Computed values

A neutral O vacancy (site 2 of 2) in Mg5NiO6 (C2/m) (36-atom cell) was studied in RS-DDH, where its calculated gap between filled and empty levels equals 2.869 eV, its net spin moment of the cell equals 6 μB and its largest spin moment on one atom equals 1.702 μB. Hg₆SSe₅ (#8) was studied in mBEEF, where its calculated gap between filled and empty levels equals 0.000 eV. HfSnS4 (C2/m) was studied in rev-vdW-DF2, where its calculated gap between filled and empty levels equals 0.173 eV. Sn₃Al₂Ba₃ (#11) was studied in PBE0, where its calculated gap between filled and empty levels equals 0.000 eV. A neutral Cs vacancy in Cs2Pd2CoS4 (Fmmm) (36-atom cell) was studied in Hartree-Fock, where its calculated gap between filled and empty levels equals 5.193 eV. Ga_Ge (site 3 of 6) in Sn₂Ge₆Se₃Te₅ (#6) (with 16.7% gallium) was studied in hybrid DFT (HSE06), where its calculated gap between filled and empty levels equals 0.000 eV. Within hybrid DFT (HSE06), Mn_Zr⁰ in ZrV₂MnO₆ (#146) (calculated in a cell of 40 atoms) is found to have a calculated gap between filled and empty levels of 0.581 eV, a net spin moment of the cell of 1 μB and a largest spin moment on one atom of 4.359 μB. As_Se (next to 1 Cd and 3 Mg) in Cd₃Mg₂SSe₄ (#44) (sublattice concentration 1/12) was studied in hybrid DFT (HSE06), where its calculated gap between filled and empty levels equals 1.008 eV, its net spin moment of the cell equals 1 μB and its largest spin moment on one atom equals 0.333 μB. Sn_P in In₂SrP₂ (#166) (sublattice concentration 1/14) was studied in vdW-DF3-opt1, where its calculated gap between filled and empty levels equals 0.000 eV. Within hybrid DFT (HSE06), Se_As (site 6 of 6) in Ga₈PAs₆Sb (#6) (sublattice concentration 1/12) is found to have a calculated gap between filled and empty levels of 0.000 eV. Cd substituting for In in Ba2In2O5 (P4/mmm) (1 in 8) was studied in PBEsol0, where its calculated gap between filled and empty levels equals 0.000 eV. Within BEEF-vdW, Ag substituting for Hg (site 5 of 5) in Hg5SeTe4 (Cm) (1 in 15) is found to have a calculated gap between filled and empty levels of 0.000 eV. Within r2SCANh, v_Br⁰ (site 1 of 3) in PbGe₂Br₆ (#166) (calculated in a cell of 36 atoms) is found to have a calculated gap between filled and empty levels of 0.691 eV, a net spin moment of the cell of 1 μB and a largest spin moment on one atom of 0.139 μB. Cd substituting for Au in Ba3Au2Zn2As4 (P-3m1) (1 in 6) was studied in SOGGA (remark: doubtful: the moment doesn't fit the electron count, so bands are partly filled on this k-mesh), where its calculated gap between filled and empty levels equals 0.000 eV. V_Sn⁰ (site 3 of 3) in Sn₄Ge₄SSe₇ (#6) (calculated in a cell of 32 atoms) was studied in rVV10, where its calculated gap between filled and empty levels equals 0.238 eV. Within TPSS, v_N⁰ (next to 3 Al and 1 In) in Al₂InScN₄ (#156) (calculated in a cell of 32 atoms) is found to have a calculated gap between filled and empty levels of 0.000 eV. Hᵢ⁰ in BiMnNa (#129) (calculated in a cell of 24 atoms) was studied in DFT (r2SCAN), where its calculated gap between filled and empty levels equals 0.000 eV. V_S⁰ (site 3 of 3) in Zn₃HgS₃Te (#160) (calculated in a cell of 32 atoms) was studied in hybrid DFT (HSE06) (remark: doubtful: the moment doesn't fit the electron count, so bands are partly filled on this k-mesh), where its calculated gap between filled and empty levels equals 0.000 eV, its net spin moment of the cell equals 0.739 μB and its largest spin moment on one atom equals 0.117 μB. Sb_As⁰ in Ga₄AsSb₃ (#115) (calculated in a cell of 32 atoms) was studied in DFT (PBEsol), where its calculated gap between filled and empty levels equals 0.000 eV. Within hybrid DFT (HSE06), I_Se in chalcopyrite CuBSe₂ (sublattice concentration 1/16) is found to have a calculated gap between filled and empty levels of 0.998 eV, a net spin moment of the cell of 1 μB and a largest spin moment on one atom of 0.226 μB. Ga_Cu in stannite-type HgCu₂SiTe₄ (sublattice concentration 1/8) was studied in r2SCAN+rVV10, where its calculated gap between filled and empty levels equals 0.000 eV. Within PBEsol+D3, Bi_Te in HgCdMg₂Te₄ (#82) (sublattice concentration 1/16) is found to have a calculated gap between filled and empty levels of 0.000 eV. W substituting for Pb in galena (PbS) (Fm-3m) (1 in 16) was studied in hybrid DFT (HSE06) (remark: doubtful: the moment doesn't fit the electron count, so bands are partly filled on this k-mesh), where its calculated gap between filled and empty levels equals 0.000 eV, its net spin moment of the cell equals 3 μB and its largest spin moment on one atom equals 2.197 μB. Au_Nb in niobium tetratelluride (#15) (sublattice concentration 1/6) was studied in hybrid DFT (HSE06), where its calculated gap between filled and empty levels equals 0.000 eV.